DFT results

| compound | system | theory | remark | result |
|---|---|---|---|---|
| (111)-oriented CoSi2 with a bare surface ending in the atomic planes Si, Co, Si | O atom (in C4H10AlO; bonded to C and Al, and to Si of the surface) of reacted AlMe2(OiPr) (split into C4H10AlO (on Co and Si) and CH3 (on Si)), adsorbed at an areal density of 0.91/nm² | r2SCAN ΔSCF on r2SCAN+rVV10 geometries | not checked against measurements; other products may be lower | core-level O 1s binding-energy shift (relative to O bonded to C and Al in gaseous AlMe2(OiPr), after adding the adsorbate-free surface's work function) 0.89 eV; initial-state part of the O 1s shift (relative to O bonded to C and Al in gaseous AlMe2(OiPr), after adding the adsorbate-free surface's work function) 3.42 eV; final-state (screening) part of the O 1s shift (relative to O bonded to C and Al in gaseous AlMe2(OiPr), after adding the adsorbate-free surface's work function) -2.53 eV |
| amorphous In-Ga-Zn-O (In:Ga:Zn = 5:1:3) | O atom (of a hydroxyl; neighbours Zn at 2.06 Å (which has 5 O), In at 2.17 Å (6 O), In at 2.39 Å (5 O); H at 1.015 Å; 1.01 Å from the defect) at interstitial H (charge -1; as a hydroxyl; nearest metals Zn at 2.4 Å, In at 2.6 Å, In at 2.7 Å, In at 2.7 Å and In at 2.8 Å) | r2SCAN ΔSCF | a learned potential made the glass; it may ionize in a larger cell; metals trap two of the electrons, and in HSE06 such forms are almost never as stable as charge +1; without the cell's charged background, about 0.2 eV higher per unit of positive charge | O 1s core-level shift (CLS) from the mean O binding energy in the pristine film 0.29 eV |